Relaxed structures from a DFT study of the reaction AlH(CH3)2* → AlH(CH3)* + CH3* on Al/Ni-terminated NiAl(110) precovered with 7.5 Cl per nm²

They can include metastable forms and reference structures, such as a clean host or a free molecule. Learned potentials proposed many of the starting structures, and made any amorphous part.

A slab (Al32Cl7Ni32), relaxed in rev-vdW-DF2 with the first 32 atoms held:
71
Lattice="9.9787 0 0 -3.3262 9.408 0 0 0 25" pbc="T T F"
Ni 0 0 6
Al 2.495 0 6
Ni 4.989 0 6
Al 7.484 0 6
Al -0.832 2.352 6
Ni 1.663 2.352 6
Al 4.158 2.352 6
Ni 6.652 2.352 6
Ni -1.663 4.704 6
Al 0.832 4.704 6
Ni 3.326 4.704 6
Al 5.821 4.704 6
Al -2.495 7.056 6
Ni 0 7.056 6
Al 2.495 7.056 6
Ni 4.989 7.056 6
Al 0.832 1.176 8.037
Ni 3.326 1.176 8.037
Al 5.821 1.176 8.037
Ni 8.316 1.176 8.037
Ni 0 3.528 8.037
Al 2.495 3.528 8.037
Ni 4.989 3.528 8.037
Al 7.484 3.528 8.037
Al -0.832 5.88 8.037
Ni 1.663 5.88 8.037
Al 4.158 5.88 8.037
Ni 6.653 5.88 8.037
Ni -1.663 8.232 8.037
Al 0.832 8.232 8.037
Ni 3.326 8.232 8.037
Al 5.821 8.232 8.037
Al 2.496 0 10.019
Al 7.475 0.003 9.999
Al 4.147 2.356 10.011
Al 9.141 2.359 9.999
Al 0.817 4.695 10.024
Al 5.813 4.712 10.01
Al -2.495 7.054 10.019
Al 2.498 7.072 10.026
Ni -3.3 9.389 10.04
Ni 4.969 0.014 10.139
Ni 1.636 2.346 10.131
Ni 6.654 2.352 10.105
Ni 3.323 4.706 10.124
Ni 8.295 4.717 10.138
Ni 4.985 7.084 10.131
Ni 0.012 7.048 10.153
Ni 3.356 1.162 11.908
Ni 8.306 1.182 11.89
Ni -0.013 3.46 11.923
Ni 4.941 3.563 11.902
Ni 1.61 5.914 11.896
Ni 6.673 5.853 11.906
Ni -1.736 8.284 11.919
Ni 3.386 8.269 11.925
Al 0.775 1.166 12.193
Al 5.828 1.185 12.195
Al 2.474 3.525 12.179
Al 7.478 3.518 12.197
Al -0.841 5.876 12.23
Al 4.151 5.9 12.178
Al 0.831 8.24 12.232
Al 5.811 8.287 12.192
Cl 2.332 1.715 13.997
Cl 5.876 2.89 13.998
Cl -0.836 4.224 14.029
Cl 2.557 5.239 13.973
Cl 5.802 6.628 13.995
Cl -0.844 7.643 13.989
Cl 2.382 8.767 14.032
